α-cristobalite SiO2(101) with 4.9 single silanols per nm², C atom (in C3H9NSi; bonded to 3 H and Si) of the adsorbed product of the step O-SiMe2(NMe2)* + H → O-SiMe(NMe2)* + CH4 (earlier: SiMe2(NMe2)2 binds at O-H and loses NMe2 as HNMe2), coverage 0.61 per nm² by r2SCAN ΔSCF on r2SCAN+rVV10 geometries (remark: not checked against measurements; the product may have lower forms) -> core-level C 1s binding-energy shift (relative to C bonded to 3 H and Si in gaseous SiMe2(NMe2)2) 0.33 eV, initial-state part of the C 1s shift (relative to C bonded to 3 H and Si in gaseous SiMe2(NMe2)2) 1.03 eV, final-state (screening) part of the C 1s shift (relative to C bonded to 3 H and Si in gaseous SiMe2(NMe2)2) -0.70 eV
clean Ru(0001), C atom (in C10H10ClHf; bonded to H, 2 C and Hf, and to Ru of the surface; one of 2 alike) of reacted HfCp2Cl2 (split into C10H10ClHf (on Ru) and Cl (on Ru)), coverage 0.99 per nm² by RPBE ΔSCF on r2SCAN+rVV10 geometries (remark: not checked against measurements; other products may be lower) -> core-level C 1s binding-energy shift (relative to C bonded to H, 2 C and Hf in gaseous HfCp2Cl2, after adding the adsorbate-free surface's work function) -0.97 eV
amorphous Al2O3 with a surface OH density of 7.2 nm⁻², C atom (bonded to 2 N, and to Al of the surface) of intact adsorbed 1,3-dimethylimidazol-2-ylidene, coverage 0.90 per nm² by r2SCAN ΔSCF on r2SCAN+rVV10 geometries (remark: not checked against measurements; one small patch, and a learned potential made the glass; the surface is metastable, as it has a lower form) -> core-level C 1s binding-energy shift (relative to C bonded to 2 N in gaseous IMe) 1.27 eV, initial-state part of the C 1s shift (relative to C bonded to 2 N in gaseous IMe) 2.17 eV, final-state (screening) part of the C 1s shift (relative to C bonded to 2 N in gaseous IMe) -0.90 eV
hydroxylated (-111) face of monoclinic-phase HfO2 bearing 2.3 terminal and 2.3 bridging OH groups per square nanometer, C atom (bonded to 3 H and Hf) of intact adsorbed Hf(MeCp)2Me(OMe), coverage 0.76 per nm² by PBEsol ΔSCF on r2SCAN+rVV10 geometries (remark: not checked against measurements) -> core-level C 1s binding-energy shift (relative to C bonded to 3 H and Hf in gaseous Hf(MeCp)2Me(OMe)) -0.57 eV
Ir(111), with a quarter layer of O in fcc hollows (2×2), C atom (in CH3; bonded to 3 H, and to O of the surface) of reacted AlHMe2 (split into CH3Al (on Ir and O), H (on Ir) and CH3 (on O)), coverage 0.98 per nm² by PBEsol ΔSCF on r2SCAN+rVV10 geometries (remark: not checked against measurements; other products may be lower) -> core-level C 1s binding-energy shift (relative to C bonded to 3 H and Al in gaseous AlHMe2, after adding the adsorbate-free surface's work function) 1.47 eV
amorphous Si2N2O with 1.7 NH2, 3.4 OH and 3.4 NH per nm², C atom (in C2H4O; bonded to 3 H and C) of reacted MeCHO (turned into C2H6NO (with NH2 from the slab, on Si)), coverage 0.85 per nm² by PBEsol ΔSCF on r2SCAN+rVV10 geometries (remark: not checked against measurements; one small patch, and a learned potential made the glass; the surface is metastable, as it has a lower form; other products may be lower) -> core-level C 1s binding-energy shift (relative to C bonded to 3 H and C in gaseous MeCHO) -1.36 eV
clean (100) surface of TiN, C atom (bonded to 3 H and Ga, and to Ti of the surface) of intact adsorbed GaMe3, coverage 0.86 per nm² by RPBE ΔSCF on r2SCAN+rVV10 geometries (remark: not checked against measurements; the hole is probably overscreened in this small cell) -> core-level C 1s binding-energy shift (relative to C bonded to 3 H and Ga in gaseous GaMe3, after adding the adsorbate-free surface's work function) -2.38 eV
clean C54 TiSi2(001) surface, C atom (bonded to 3 H and Al) of intact adsorbed AlMe2Cl, coverage 0.64 per nm² by PBEsol ΔSCF on r2SCAN+rVV10 geometries (remark: not checked against measurements; the thin slab distorts; the surface is metastable, as it has a lower form; at best metastable, as a reacted form is lower) -> core-level C 1s binding-energy shift (relative to C bonded to 3 H and Al in gaseous AlMe2Cl, after adding the adsorbate-free surface's work function) -2.32 eV
Si(100)-(2×1):H with H–Si–Si–H dimers, C atom (in C5H6F3O2; bonded to H and 2 C) of reacted trifluoroacetylacetone (enol) (turned into C5H6F3O2 (with H from the slab, on Si)), coverage 0.85 per nm² by HSE06 ΔSCF on r2SCAN+rVV10 geometries (remark: not checked against measurements; other products may be lower) -> core-level C 1s binding-energy shift (relative to C bonded to H and 2 C in gaseous Htfac) -2.02 eV
pristine am-InGaZnO4 surface, C atom (in C2H6N; bonded to 3 H and N; one of 2 alike) of the adsorbed product of the step Ta(NMe2)5 → Ta(NMe2)4* + NMe2*, coverage 0.86 per nm² by PBEsol ΔSCF on r2SCAN+rVV10 geometries (remark: not checked against measurements; one small patch, and a learned potential made the glass; the product may have lower forms) -> core-level C 1s binding-energy shift (relative to C bonded to 3 H and N in gaseous Ta(NMe2)5) 0.38 eV
bare (0001) face of beta-Si3N4, C atom (in C9H24HfN3; bonded to 3 H, N and Hf) of the adsorbed product of the step Hf(NEtMe)4 → Hf(NEtMe)3* + NEtMe*, coverage 0.67 per nm² by HSE06 ΔSCF on r2SCAN+rVV10 geometries (remark: not checked against measurements; the surface is metastable, as it has a lower form; the product may have lower forms) -> core-level C 1s binding-energy shift (relative to C bonded to 3 H and N in gaseous Hf(NEtMe)4) 2.00 eV
hydroxylated anatase TiO2(001) surface (4.7 terminal OH/nm²), C atom (in C2H6In; bonded to 3 H and In; one of 2 alike) of the adsorbed product of the step O-H* + InMe3 → O-InMe2* + CH4, coverage 0.78 per nm² by PBEsol ΔSCF on r2SCAN+rVV10 geometries (remark: not checked against measurements; the real surface's full reconstruction is left out; the product may have lower forms) -> core-level C 1s binding-energy shift (relative to C bonded to 3 H and In in gaseous InMe3) -0.54 eV
bare Mo(110), C atom (bonded to 2 H, C and Ga) of intact adsorbed GaEt3, coverage 0.89 per nm² by RPBE ΔSCF on r2SCAN+rVV10 geometries (remark: not checked against measurements; at best metastable, as a reacted form is lower) -> core-level C 1s binding-energy shift (relative to C bonded to 2 H, C and Ga in gaseous GaEt3, after adding the adsorbate-free surface's work function) -1.23 eV
clean, distorted cubic TaN(100) surface, C atom (in C3H5O2; bonded to 3 H and C) of reacted EtCOOH (split into C3H5O2 (on Ta) and H (on Ta)), coverage 0.65 per nm² by RPBE ΔSCF on r2SCAN+rVV10 geometries (remark: not checked against measurements; the thin slab distorts; the surface is metastable, as it has a lower form; the slab is probably too thin, so it may be 0.4 eV off; other products may be lower; the hole is probably overscreened in this small cell; a charge-transfer final state, so the main line may lie higher) -> core-level C 1s binding-energy shift (relative to C bonded to 3 H and C in gaseous EtCOOH, after adding the adsorbate-free surface's work function) -1.48 eV
Si0.5Ge0.5(100)-(2×1), with one H on each dimer atom, C atom (in C2H2F3O2; bonded to 3 F and C) of reacted CF3COOH (turned into C2H2F3O2 (with H from the slab, on Si)), coverage 0.82 per nm² by HSE06 ΔSCF on r2SCAN+rVV10 geometries (remark: not checked against measurements; one random arrangement of the alloy; other products may be lower) -> core-level C 1s binding-energy shift (relative to C bonded to 3 F and C in gaseous CF3COOH) -2.12 eV
clean NiSi(010) (Pnma setting, b the shortest axis), C atom (in CH2F; bonded to 2 H and F, and to Si of the surface) of reacted CH2F2 (split into CH2F (on Si) and F (on Si)), coverage 0.89 per nm² by PBEsol ΔSCF on r2SCAN+rVV10 geometries (remark: not checked against measurements; the thin slab distorts; the surface is metastable, as it has a lower form; other products may be lower) -> core-level C 1s binding-energy shift (relative to C bonded to 2 H and 2 F in gaseous CH2F2, after adding the adsorbate-free surface's work function) -6.01 eV
SiO2 on the polar faces of 4H-SiC (model 2), C atom (bonded to 4 Si at 1.81 to 1.99 Å; 1.8 Å from the defect's centre; 1.2 Å into the 4H-SiC from the interface at the Si face (0001) of 4H-SiC) at a Si dangling bond (backed by three C) (charge +1; 1.1 Å into the 4H-SiC from the interface at the Si face (0001) of 4H-SiC) in a stack by r2SCAN ΔSCF on HSE06 geometries (remark: atoms' shifts narrowly missed their lab check; one small model of the interface) -> core-level C 1s binding-energy shift (relative to the mean line inside the 4H-SiC without the defect) 1.17 eV
clean (100) surface of MgO, C atom (bonded to H, N and 2 C; one of 2 alike) of intact adsorbed SiH3(NiPr2), coverage 0.71 per nm² by r2SCAN ΔSCF on r2SCAN+rVV10 geometries (remark: not checked against measurements) -> core-level C 1s binding-energy shift (relative to C bonded to H, N and 2 C in gaseous SiH3(NiPr2)) -1.59 eV, initial-state part of the C 1s shift (relative to C bonded to H, N and 2 C in gaseous SiH3(NiPr2)) -0.65 eV, final-state (screening) part of the C 1s shift (relative to C bonded to H, N and 2 C in gaseous SiH3(NiPr2)) -0.94 eV
4H-silicon carbide, C monovacancy complexed with a N substitutional on C, 4H polytype, charge +1, on the C site with 4 Si at 1.89 Å and the C site with 4 Si at 1.88 to 1.90 Å, atom: C with 4 Si at 1.88 to 1.97 Å, 2.9 Å from the defect by HSE06 ΔSCF on r2SCAN geometries (remark: such values missed their lab check) -> core-level C 1s binding-energy shift (relative to the same site in the perfect crystal) 0.81 eV, core-level C 1s binding-energy shift (relative to the mean over C's sites in the perfect crystal) 0.83 eV
clean (110) surface of RuAl, C atom (in CH3; bonded to 3 H, and to 2 Ru of the surface) of reacted GaMe3 (split into CH3Ga (on Ru), CH3 (on Ru) and CH3 (on Al and Ru)), coverage 1.00 per nm² by RPBE ΔSCF on r2SCAN+rVV10 geometries (remark: not checked against measurements; other products may be lower) -> core-level C 1s binding-energy shift (relative to C bonded to 3 H and Ga in gaseous GaMe3, after adding the adsorbate-free surface's work function) -1.02 eV